Simulation summary

According to HSE06 ΔSCF on r2SCAN+rVV10 geometries, a C atom (bonded to 3 H and C; C-C 1.54 Å; one of 2 alike) of intact adsorbed AlEt3 on hydroxylated (-111) face of monoclinic-phase ZrO2 bearing 4.5 bridging OH groups per square nanometer (surface coverage 0.75 nm⁻²) (remark: its lab check passed, but had no case like this; a bond of the surface opens) has an E_B(C 1s) (adsorbate-free surface E_vac = 0, calibrated to one experimental line) of 289.09 eV.
At the r2SCAN level, S at the Cu(111)/Mo(110) coincidence interface (1.11 nm² of interface per solute atom, supercell with 10:8 surface cells, rotation angle 5.3°, in-plane strains in Mo of 0.3% and -1.7%) (remark: this method missed its lab check; an idealized interface, with no sites tried inside the Mo; the conductor would break within itself first) shows a solute-induced change in the work of separation per solute atom in the Rice-Wang model, solute on the Mo side after fracture (negative = embrittling) of -3.23 eV and a solute-induced change in work of separation, with the solute on the Mo side after fracture of -0.47 J m-2.